PW91 predicts that MoAg (Pm-3m) (remark: doubtful) has an average electron speed at the Fermi level of 3.945 10⁵ m/s. DFT-PBEsol gives CaBi2Pb (P4/mmm) (remark: doubtful) an average electron speed at the Fermi level of 6.822 10⁵ m/s. DFT-PBE gives HgZn2Sn (F-43m) an average electron speed at the Fermi level of 11.32 10⁵ m/s. revPBE+D3(BJ) predicts that AuIn (P4/mmm) (+3% uniaxial strain along [001], other dimensions held) (remark: doubtful) has an average electron speed at the Fermi level of 11.96 10⁵ m/s. DFT-PBEsol gives AgMg (R-3m) (remark: doubtful) an average electron speed at the Fermi level of 11.19 10⁵ m/s. DFT-PBE gives NbTa2 (P-3m1) (on the lattice of NbW2) (remark: doubtful) an average electron speed at the Fermi level of 4.118 10⁵ m/s. DFT-PBEsol gives FeIr2Ni (P-6m2) (on the lattice of FeCo2Ni) an average electron speed at the Fermi level of 3.612 10⁵ m/s, an isotropically averaged Drude plasma energy of 7.301 eV, an in-plane Drude plasma frequency of 7.640 eV, an intraband plasma frequency ω_p (E ∥ c) of 6.569 eV, a ⟨ρλ⟩ (orientational average) of 4.726 10⁻¹⁶ Ω m² and a ρλ perpendicular to the c-axis of 4.655 10⁻¹⁶ Ω m². DFT (r2SCAN) gives CuNi (P-6m2) an average electron speed at the Fermi level of 3.714 10⁵ m/s. DFT (LDA) gives HgSiNP (P-6m2) (remark: doubtful) an average electron speed at the Fermi level of 3.350 10⁵ m/s. SCAN predicts that GePb3 (P-4m2) (remark: doubtful) has an average electron speed at the Fermi level of 5.901 10⁵ m/s. DFT-PBE gives Mn2SeTe (P-6m2) (on the lattice of Mn2STe) an average electron speed at the Fermi level of 3.479 10⁵ m/s and a maximum site-projected spin moment of 3.828 μB. WC predicts that trinickel silicide (Pm-3m) (at 10 GPa) has an average electron speed at the Fermi level of 1.727 10⁵ m/s.